First-principles data

Calculations on the (100) surface of Hf2CuIn (space group I4/mmm) (4.4 Å film) with r²SCAN yield an average nearest-neighbor distance of 2.765 Å, a slab thickness d between the centres of the outermost atoms of 2.789 Å and a minimum atomic pair distance r$_{min}$ of 2.667 Å.